Calculated properties

- Cd₂Sn₂Sb₃As in C2, no. 5: r²SCAN+rVV10 bulk elastic modulus 48 GPa
- VCr2Rh9 in P4/mmm: r²SCAN DOS at E_F 0.97 per eV per atom
- LaMg₃ in P6₃/mmc, no. 194: r²SCAN ω_p 2.45 eV, r.m.s. Fermi speed 2.66 ×10⁵ m/s, electrical resistivity times electron MFP 23.2 ×10⁻¹⁶ Ω m², minimum plasma frequency 2.31 eV, maximum Drude plasma frequency 2.72 eV, ρ_0λ along the best axis 18.4 ×10⁻¹⁶ Ω m²
- Ba2PuAmO6 in Immm: r²SCAN+U average Ba Bader charge 1.59 e, average Pu Bader charge 2.40 e, average Am Bader charge 2.28 e, average O Bader charge -1.31 e
- La₁₅Mg₄In in P4/mmm, no. 123: r²SCAN 5p-projected electron count per In site in the occupied bands 2.1, In 5p-band center vs. E_F (occupied states) -1.25 eV
- Ag₁₂GaSn₃ in P4/mmm, no. 123: r²SCAN 5s-projected electron count per Sn site in the occupied bands 1.7, Sn 5s-band center vs. E_F (occupied states) -7.43 eV, 5p-projected electron count per Sn site in the occupied bands 3.1, Sn 5p-band center vs. E_F (occupied states) -3.34 eV
- Ca₃AlSi₃ in C2/m, no. 12: r²SCAN L* value 73, CIELAB a* (+ red, − green) -1, CIELAB b* -2, CIE 1976 a,b chroma 2
- Mo₂Fe in I4/mcm, no. 140: r²SCAN ⟨V_Bader⟩(Mo) 15.2 Å³, ⟨V_Bader⟩(Fe) 11.8 Å³
- ScHfRhIr in F4̄3m, no. 216: r²SCAN imaginary part of the dielectric constant due to interband transitions at 0.5 eV 58, imaginary part of the dielectric constant due to interband transitions at 0.75 eV 50, imaginary part of the dielectric constant due to interband transitions at 1 eV 17, imaginary part of the dielectric constant due to interband transitions at 1.25 eV 15, imaginary part of the dielectric constant due to interband transitions at 1.5 eV 14, imaginary part of the dielectric constant due to interband transitions at 2 eV 8.4
- SrPt₃P in P4mm, no. 99: r²SCAN PDOS(E_F) of strontium 4d orbitals per eV per atom of Sr 0.31, PDOS(E_F) of platinum 5d orbitals per eV per atom of Pt 0.53, PDOS(E_F) of phosphorus 3p orbitals per eV per atom of P 0.56
- D019 Ti3Ga in P63/mmc: r²SCAN bulk elastic modulus 125 GPa
- Ba₂Pd₅Ga₄ in Fmmm, no. 69: r²SCAN unscreened Drude plasma energy 2.60 eV, lowest of the three principal unscreened plasma energies 2.29 eV, lowest plasmon excitation energy 11.06 eV, plasmonic figure of merit −ε′/ε″ at 633 nm 0.59, solar energy absorption of an opaque layer 40 %, luminous transmittance of a 10 nm thick film 43 %
- YMg₂S₃ in P3̄m1, no. 164: r²SCAN imaginary part of the dielectric constant due to interband transitions at 3 eV 0.54, imaginary part of the dielectric constant due to interband transitions at 5 eV 3.0
- C₁₂H₁₂CrO₆ in R3, no. 146: r²SCAN+rVV10 3d-projected electron count per Cr site in the occupied bands 5.2, VBM-referenced center of mass of the occupied Cr 3d partial DOS -1.22 eV, 1s-projected electron count per H site in the occupied bands 0.6, VBM-referenced center of mass of the occupied H 1s partial DOS -6.14 eV, 2p-projected electron count per C site in the occupied bands 2.5, VBM-referenced center of mass of the occupied C 2p partial DOS -5.64 eV
- AgCr₂S₄ in C2/m, no. 12: r²SCAN Cr–S nearest-neighbor distance 2.36 angstrom, Ag–S nearest-neighbor distance 2.59 angstrom
- MnPd₁₂Cu₆ in R3̄, no. 148: r²SCAN elastic tensor component C11 262 GPa, elastic tensor component C12 138 GPa, elastic tensor component C13 115 GPa, elastic tensor component C33 287 GPa, elastic tensor component C44 39.5 GPa, elastic tensor component C14 8.5 GPa
- Y₂CoRhZn in Imm2, no. 44: r²SCAN (remark: metallic, and in good metals electrons carry most of the heat) ratio of bulk modulus to shear modulus 2.82, longitudinal sound velocity 4.47 km/s, v_t 2.20 km/s, Debye sound velocity v_D 2.47 km/s, T_Debye 274 K, κ_min 0.69 W/mK
- V₅Fe₄P₄ in I4/m, no. 87: r²SCAN modulus of elasticity in shear 102 GPa, Young's modulus 260 GPa, Poisson ratio (ν) 0.28, mass density 6.32 g cm⁻³, bulk modulus 193 GPa, universal anisotropy index A^U 0.38
- Cs₃Ce₂AcSe₆ in C2/m, no. 12: r²SCAN+rVV10 n-type DOS effective mass 7.6 mₑ, conduction-band effective DOS at 300 K 5.2e+20 cm⁻³, spacing of the two lowest conduction bands in the spin channel of the CBM 0.00 eV, effective hole mass for density of states calculations 30 mₑ, valence band effective density of states N_v at 300 K 4e+21 cm⁻³, energy offset ΔE to the next same-spin valence band 1.54 eV
- Ti₁₀Sb₇ in P3̄1m, no. 162: r²SCAN 3d-projected electron count per Ti site in the occupied bands 3.1, Ti 3d-band center vs. E_F (occupied states) -1.77 eV, 5s-projected electron count per Sb site in the occupied bands 1.5, Sb 5s-band center vs. E_F (occupied states) -10.60 eV, 5p-projected electron count per Sb site in the occupied bands 3.7, Sb 5p-band center vs. E_F (occupied states) -4.06 eV
- BaBi₂Ta₂O₉ in Cmc2₁, no. 36: r²SCAN m_h* (∥ b) 2.6 mₑ, hole effective mass along c 2.7 mₑ, effective mass of holes in the a direction 15 mₑ
- Ba₃Al₂Sn₄ in C2/m, no. 12: r²SCAN PDOS(E_F) of barium 5d orbitals per eV per atom of Ba 0.058, PDOS(E_F) of aluminum 3p orbitals per eV per atom of Al 0.015, PDOS(E_F) of tin 5s orbitals per eV per atom of Sn 0.003, PDOS(E_F) of tin 5p orbitals per eV per atom of Sn 0.067
- tau7-Fe₂Al₃Si₃: r²SCAN average Fe Bader charge -1.84 e, average Al Bader charge 1.91 e, average Si Bader charge -0.68 e
- K₂(BF₄)F₂ in Cm, no. 8: r²SCAN average K Bader charge 0.92 e, average B Bader charge 2.51 e, average F Bader charge -0.72 e